DFT results

| formula | space group | system | functional | remark | result |
|---|---|---|---|---|---|
| Pb3GeSSe2Te | - | nanosheet, -0.75% uniaxial strain along the shortest lattice vector | HSEsol | - | calculated lowest direct bandgap 1.573 eV |
| LiV2O4 | P21/m, no. 11 | -4.5% uniaxial deformation along [001], cell otherwise fixed | DFT (PBE) | - | net magnetization 0.43 Bohr magnetons per atom |
| Ir2Pt2GeSi | P3m1, no. 156 | - | WC | - | calculated bandgap 0.00 eV |
| Ti2P | P-62m | - | r2SCAN meta-GGA | - | density of states within about 0.2 eV of the Fermi energy 0.813 states/eV per atom |
| Co3PtSi4 | R3, no. 146 | - | DFT (PBE) | - | density of states within about 0.2 eV of the Fermi energy 0.442 states/eV per atom |
| HfRu3 | Pm-3m, no. 221 | - | r2SCAN meta-GGA | - | density of states within about 0.2 eV of the Fermi energy 1.044 states/eV per atom; mean Fermi speed 4.896 10⁵ m/s; spin polarisation in the vicinity of the Fermi level -2.50 %; largest atomic spin magnetic moment 0.083 μ_B |
| Hg3Se2Te | P-3m1 | on the lattice of Pb3Se2Te | DFT (PBE) | - | density of states within about 0.2 eV of the Fermi energy 0.678 states/eV per atom |
| Pt2Cu3 | R-3m, no. 166 | ε_biax = -1% in the (11-20) plane | DFT (PBE) | doubtful | strain component in the direction normal to (11-20) 0.828 % |
| Cd2LaTaN4 | I-4m2 | - | DFT (PBEsol) | - | density 8.938 g/cm3; mean nearest-neighbor separation 2.204 Å; a-axis lattice constant 4.525 Å; c lattice constant 10.90 Å; average first-shell bond length around the Cd site 2.410 Å |
| Ga5AlP6 | Pm, no. 6 | - | DFT (PBEsol) | - | reciprocal of the direction-averaged inverse hole effective mass 0.227 m₀ |
| Mo6IrPt | Pm-3 | - | DFT (PBE) | - | calculated bandgap 0.00 eV |
| In4As3P | P-43m, no. 215 | +2.25% strain applied along the [001] axis | CHGNet 0.3.0 (machine-learned potential) | - | E(ε) − E(0) 0.200 meV atom⁻¹; uniaxial stress σ (positive in tension) 0.213 GPa |
| Ge3Si3N8 | P-6, no. 174 | - | DFT (PBE) | doubtful: it includes the strain energy of another functional's geometry | formation energy per atom -0.55 eV/atom |
| Sc2Cd3SnO8 | Cm, no. 8 | +3% uniaxial deformation along [001], cell otherwise fixed | DFT (PBEsol) | - | reciprocal of the direction-averaged inverse hole effective mass 4.224 m₀; E(ε) − E(0) 6.345 meV atom⁻¹; uniaxial stress σ (positive in tension) 5.138 GPa |
| YGdCuO4 | Cmcm, no. 63 | - | r2SCAN meta-GGA | - | calculated bandgap 0.00 eV |
| TaNbO5 | Pmc21 | -4.5% uniaxial strain along [100] | SevenNet-0 (machine-learned potential) | - | E(ε) − E(0) 20.63 meV atom⁻¹; uniaxial stress σ (positive in tension) -10.73 GPa |